DFT results

| Formula | Case | Theory | Remark | ΔE<sub>sub</sub> of H relative to the most stable H state there [eV] | Energy of the H interstitial relative to the lowest-energy H configuration there [eV] |
|---|---|---|---|---|---|
| H diffusion along the Ir(111)/O-terminated α-quartz SiO<sub>2</sub>(0001) coincidence interface | 13:4 lattice match, 13.9° rotation, strains of -0.4% and -0.4% in SiO<sub>2</sub> | r2SCAN | this method missed its lab check; an idealized interface | 1.20 | 0.00 |
| H diffusion along the coincidence interface of Cu(111) with C-terminated 3C-SiC(-1-1-1) | 13:9 lattice match, 13.9° rotation, strains of -1.4% and -1.4% in SiC | r2SCAN | this method missed its lab check; an idealized interface | 0.00 | 0.30 |
| diffusion of hydrogen atoms along the Σ9 coincidence-site-lattice symmetric tilt boundary (221)[1-10] in fcc copper | - | PBEsol | the same calculation in r2SCAN missed its lab check | 0.62 | 0.00 |